Calculated properties

compound	space group	method	average Bader charge of Sr [e]	average Bader charge of Gd [e]	average Bader charge of Bi [e]	average Bader charge of O [e]
Sr4GdBiO8	No. 10	r2SCAN meta-GGA	1.57	2.08	2.45	-1.35